Computed values

At the HSE06 (partly with r2SCAN force constants) + T-matrix and Boltzmann transport level, Ga on C's site in 4H-SiC [P63mc] (4H polytype, hexagonal (h) C site, charge +1, 2 unpaired electrons, no free-carrier scattering, 1e20 defects/cm³) (remark: the same calculation in r2SCAN missed its lab check on dopants that give free carriers; the defect's scattering is probably a little low; leaves out scattering by the defect's spin or reorientation; from a small supercell, whose images affect the defect strongly) shows an avg. phonon-defect relaxation rate 1/τ_def (f = 2 THz) of 1.4 ns⁻¹, an avg. phonon-defect relaxation rate 1/τ_def (f = 3 THz) of 14 ns⁻¹, an avg. phonon-defect relaxation rate 1/τ_def (f = 4 THz) of 420 ns⁻¹, an avg. phonon-defect relaxation rate 1/τ_def (f = 6 THz) of 200 ns⁻¹, an avg. phonon-defect relaxation rate 1/τ_def (f = 8 THz) of 200 ns⁻¹ and an avg. phonon-defect relaxation rate 1/τ_def (f = 12 THz) of 140 ns⁻¹.